Simulation summary

r2SCAN predicts that Ti3Ta3Al2C4 (space group P-3m1) has a density of 8.427 g/cm³, a mean distance to the nearest neighbour of 2.260 Å, a lattice constant a of 3.095 Å, a lattice constant c of 18.73 Å and a mean distance from the Ta site to its first shell of neighbours of 2.190 Å.
Experiment gives unstrained RuSi (β, B2, Pm-3m) a density of 8.5 g/cm³. PBEsol predicts that B2 RuSi ((110) plane strained biaxially by +3%) has a density of 8.416 g/cm³, a mean distance to the nearest neighbour of 2.503 Å, a shortest distance from Ru to its first shell of neighbours of 2.503 Å, a longest distance from Ru to its first shell of neighbours of 2.596 Å and a strain normal to the (110) plane of -2.590 %.
rev-vdW-DF2 gives VSnZrSe6 (space group P3m1) a density of 5.706 g/cm³, a mean distance to the nearest neighbour of 2.650 Å, a lattice constant a of 3.706 Å, a lattice constant c of 17.97 Å and a mean distance from the Zr site to its 6 nearest neighbours of 2.686 Å.
When InTe (I4/mcm) is measured, the density is 6.29 g/cm³ (298 K). PBEsol predicts that InTe (space group F-43m) has a density of 4.852 g/cm³, a mean distance to the nearest neighbour of 2.998 Å, a lattice constant a of 6.924 Å and a shortest distance from In to another atom of 2.998 Å.
PBEsol predicts that InBiTe (space group P3m1) has a density of 8.132 g/cm³, a mean distance to the nearest neighbour of 3.071 Å, a lattice constant a of 4.367 Å, a lattice constant c of 22.32 Å and a mean distance from the Te site to its 6 nearest neighbours of 3.167 Å.
PBE predicts that LaScCu2O4 (space group C2/m) has a density of 4.968 g/cm³, a mean distance to the nearest neighbour of 1.938 Å, a lattice constant a of 11.57 Å, a lattice constant b of 3.542 Å, a lattice constant c of 6.198 Å and a β of the conventional cell of 99.41 °.
PBE predicts that PtPdIr2Si4 (space group Pm) has a density of 11.13 g/cm³, a mean distance to the nearest neighbour of 2.422 Å, a lattice constant a of 5.475 Å, a lattice constant b of 3.564 Å, a lattice constant c of 6.101 Å and a β of the conventional cell of 90.69 °.
r2SCAN predicts that Al3NAs2 (space group P3m1) has a density of 3.697 g/cm³, a mean distance to the nearest neighbour of 2.174 Å, a lattice constant a of 3.715 Å, a lattice constant c of 9.197 Å and a mean distance from the As site to its 4 nearest neighbours of 2.377 Å.
PBEsol predicts that WAs (space group P63mc) has a density of 12.73 g/cm³, a mean distance to the nearest neighbour of 2.537 Å, a lattice constant a of 2.970 Å, a lattice constant c of 8.838 Å and a mean distance from the As site to its 4 nearest neighbours of 2.544 Å.
r2SCAN gives Hf2GeSiO8 (space group I-4m2) a density of 7.295 g/cm³, a mean distance to the nearest neighbour of 1.754 Å, a lattice constant a of 6.607 Å, a lattice constant c of 6.108 Å and a mean distance from the Ge site to its 4 nearest neighbours of 1.735 Å.
PBEsol gives Pb2ZrNbO6 (space group P4/mmm) a density of 8.416 g/cm³, a mean distance to the nearest neighbour of 2.191 Å, a lattice constant a of 5.785 Å, a lattice constant c of 4.094 Å and a mean distance from the Nb site to its 6 nearest neighbours of 2.013 Å.
In the lab, ZrSiO4 (phase not stated) shows a density of 4.56 g/cm³ (theoretical density). PBEsol predicts that ZrSiO4 (space group P321) has a density of 2.491 g/cm³, a mean distance to the nearest neighbour of 1.757 Å, a lattice constant a of 5.330 Å, a lattice constant c of 9.934 Å and a mean distance from the Zr site to its 4 nearest neighbours of 1.949 Å.